compound; theory; remark; log10 of the backward rate constant in s⁻¹ (300 °C, per site at unit coverages)
splitting of surface-bound AlH into adsorbed aluminum and hydrogen atoms on Ru(0001); harmonic transition-state theory on r²SCAN+rVV10//rev-vdW-DF2; the same calculation in rev-vdW-DF2 missed its lab check on barriers; 11.4